According to HSE06, the V_Pt^× defect (7-fold site) in Ag2Pt7La3 (space group C2/m, no. 12) (36-atom cell, from the pure elements) (remark: doubtful: it includes the strain energy of another functional's geometry) has a formation energy E_f of 2.14 eV.
At the PET-OMat-S (machine-learned potential) level, the V_Cl^× defect in ordered InCl0.25I0.75 (space group Cmmm, no. 65) (32-atom cell, from the pure elements) (remark: doubtful: the cell's symmetry or starting geometry may have kept it from a lower structure) shows a formation energy E_f of 2.81 eV.
According to HISS, YAlGeO5 (space group Pbam) has a theoretical largest spacing between adjacent energy levels near the Fermi level of 7.148 eV and a theoretical HOMO-LUMO gap of 7.148 eV.
According to PBEsol, the Ag_In defect in InNb6Ta (space group Pm-3, no. 200) (1 in 4) has a substitution energy E_sub of 1.07 eV.
At the HISS level, Au2GeSb(11-20) (space group R-3m, no. 166) (4.0 Å film) (remark: doubtful: it includes the strain energy of another functional's geometry) shows a specific surface energy of 0.58 J/m2.
According to r2SCAN, a neutral Sb interstitial in NiAu2Sb6 (space group P-31m) (27-atom cell) has a greatest distance moved by any host atom of 0.146 Å.
According to LDA, YHOS (space group P2_1/m, no. 11) has a theoretical energy gap of 2.47 eV.
According to r2SCAN+D3(BJ), a sheet of TaSe2 (space group R-3m) (1 layer) has an E_f of -0.80 eV per atom.